{"formula": "HfZrCN", "sg": "P2_1/m, no. 11", "xc": "PW91", "remark": "doubtful: it includes the strain energy of another functional's geometry", "energy relative to the P2/m order with 25% unlike pairs [meV/atom]": -0.594}